Calculated properties

[r2SCAN with HSE06 band edges] zinc-blende AlAs in F-43m, Se on As's site, in the growth that favours it most (remark: further charges may be stable): formation energy with Fermi level in mid gap = 0.08 eV
[r2SCAN+rVV10 with HSE06 band edges] monoclinic GaSr2SiP in P21/m, O incorporated on the P sublattice (OP), at the chemical potential limit most favorable to the defect (remark: further charges may be stable): formation energy with Fermi level in mid gap = 0.87 eV
[r2SCAN with HSE06 band edges] monoclinic FePS in P21/c, F incorporated on the S sublattice (FS), at the chemical potential limit most favorable to the defect: formation energy with Fermi level in mid gap = 2.36 eV
[r2SCAN+rVV10 with HSE06 band edges] tetragonal CdMgSe2 in P-4m2, Se vacancy (VSe), at the chemical potential limit most favorable to the defect (remark: further charges may be stable): formation energy with Fermi level in mid gap = 1.94 eV